Computed values

Hf0.5Zr0.5O2:Ge (Pca2₁, Ge on 6.25% of cation sites), (001)-oriented film, ε = -2% (biaxial), one Hf15Zr15Ge2O64 special quasirandom structure, monodomain, x1 along the long cell axis, x3 along P referenced to fluorite
functional: r2SCAN+rVV10
remark: not checked against measurements
elastic constant C11: 414 GPa
elastic constant C22: 400 GPa
elastic constant C33: 421 GPa
elastic constant C23: 150 GPa
elastic constant C13: 125 GPa
elastic constant C12: 179 GPa

the aqueous oxidation of the Si-Ge bond of SiH(GeH3)(SiH3)-GeH3 (a cluster model of SiGe) by H2O2, 3 further explicit waters, etchant at 1 mol/L, multistep oxidation
functional: B3LYP-D4/C-PCM
remark: this method missed its lab check; ωB97M-V's barriers for Ge and SiGe are far above those from measured etch rates
free energy difference at 25 °C between the two points that fix the ωB97M-V barrier (upper minus lower): 136.0 kJ mol⁻¹

dissociative electron attachment to gas-phase HfOF yielding HfO⁻ + F
functional: CCSD(T)//ωB97X-D3(BJ)
remark: not checked against measurements
thermochemical threshold Eth(0 K): 5.12 eV

Cu in place of one Si atom 3.5 Å below the Ni-terminated δ-Ni2Si(100) surface, axes b < a < c
functional: rev-vdW-DF2
remark: this method missed its lab check on pure metals; the clean slab may be magnetic
E_sub (Cu replacing Si, solid Cu and Si as references): 1.69 eV